First-principles data

crystal; space group; theory; remark; formation energy [eV per atom]
HfRh2Fe; P4/mmm, No. 123; RPA@PBEsol; "not the ground state; doubtful: it includes the strain energy of another functional's geometry"; -0.65
Na2MgI4; I4/mmm, No. 139; GGA-PBEsol; -; -1.20
In2NBi; P4/nmm; GGA-PBEsol; -; 0.28
barium trisulfide; Cmcm, No. 63; PET-OMAD-S (machine-learned potential); -; -1.09